Computed values

Y8RhAu2 (C2/m) | r2SCAN meta-GGA | volume 26.8 Å^3/atom
Sc8CP3Se3 (R-3m) | r2SCAN meta-GGA | Se 4p electron count per atom (filled states) 4.8 | centre of gravity of the occupied Se 4p states with respect to the Fermi energy -4.66 eV
YbRhGe (Pnma) | r2SCAN meta-GGA | absorption cross section per particle volume (C_abs/V) for a small sphere immersed in water, 400 to 700 nm 19 μm²/μm³ | absorption cross section per particle volume (C_abs/V) for a small sphere immersed in water, 700 to 1350 nm 6.4 μm²/μm³
Li2Mn3O7 (P-1) | r2SCAN+U | hole effective mass at 20° from the b axis 6.1 m₀ | m_h* (11° from a) 12 m₀ | hole effective mass at 10° from the normal to the ab plane 45 m₀
BaRu2Ga2C (P4/mmm) | r2SCAN meta-GGA | B_0 108 GPa
MnCo3 (P-6m2) | r2SCAN meta-GGA | color coordinate L* 83 | redness (a*) -2 | CIELAB b* (+ yellow, − blue) 3 | chroma in the CIE L*a*b* colour space 3
Cs3RbZn2Ge2 (Pm) | r2SCAN shifted to the HSE06 gap | refractive index at 32° from [001] at a wavelength of 589 nm 3.05 | n (E ∥ b, λ = 589 nm) 4.15 | real part of the refractive index at 589 nm with the electric field 53° off the a axis 4.15
Sr7W4O19 (C2/m) | r2SCAN meta-GGA | Bader volume averaged over Sr sites 16.0 Å^3 | Bader volume averaged over W sites 8.6 Å^3 | Bader volume averaged over O sites 13.2 Å^3